First-principles data

P63mc Ru7B3(0001) on P-3m1 SrZn2As2(0001) was studied in r2SCAN+rVV10, where its shortest distance across the interface equals 2.38 Å and its interface dipole (ID) equals 0.488 eV.

KBiF4 in P4/mmm was studied in r²SCAN, where its density equals 5.48 g cm⁻³, its energy relative to competing phases equals 23 meV per atom and its cohesive energy equals 3.88 eV per atom.

Within r2SCAN+rVV10, InGaP2 (112) [P-4m2] [zincblende (110)] covered by WSe2 (0001) [P6_3/mmc] is found to have a work of interfacial separation of 0.270 J/m², a shortest distance across the interface of 3.42 Å and an interface dipole (ID) of -0.118 eV.

I41/amd Sn(100) on P213 RhSi(111) was studied in r2SCAN+rVV10, where its work of interfacial separation equals 2.52 J/m², its shortest distance across the interface equals 2.63 Å and its V_CPD equals -0.733 eV.

Within r2SCAN+rVV10, BaZrN2 (001) [P4/nmm] covered by BaTiO3 (100) [P4mm] is found to have a work of interfacial separation of 3.14 J/m², a shortest distance across the interface of 2.03 Å and an interface dipole (ID) of 3.39 eV.

Within r2SCAN+rVV10 with HSE06 band edges, Pm-3m ScF3(100) on Fd-3m Si(110) is found to have an Ev(film) - Ev(substrate) of -6.30 eV and an Ec(film) - Ec(substrate) of 1.38 eV.

PbS (111) [Fm-3m] covered by BaF2 (111) [Fm-3m] was studied in r2SCAN+rVV10 with HSE06 band edges, where its Ev(film) - Ev(substrate) equals -5.39 eV and its Ec(film) - Ec(substrate) equals 3.00 eV.

GaP (110) [F-43m] covered by ScNiBi (110) [F-43m] was studied in r2SCAN+rVV10, where its work of interfacial separation equals 1.43 J/m², its shortest distance across the interface equals 2.24 Å and its interface dipole (ID) equals -0.791 eV.

PdP2O6 (210) [Pmna] covered by Ni3S2 (10-11) [R32] was studied in r2SCAN+rVV10 (remark: this method failed a lab check: work of separation), where its work of interfacial separation equals 1.12 J/m².

PbBi2Nb2O9 in I4/mmm was studied in an optimally tuned hybrid (PBE-based), where its short-range HFX fraction αSR (tuned) equals 17.5 % and its spread of the WF selected for tuning equals 2.22 Å².

Within r2SCAN+rVV10, Im-3m Na(110) on Fm-3m Cs2ZrCl6(110) (remark: this method failed a lab check: work of separation) is found to have a work of interfacial separation of 0.302 J/m².

Within r2SCAN+rVV10 with HSE06 band edges, TiO2 (100) [P4_2/mnm] covered by La2SiO5 (010) [P2_1/c] is found to have an Ev(film) - Ev(substrate) of 0.369 eV and an Ec(film) - Ec(substrate) of 3.24 eV.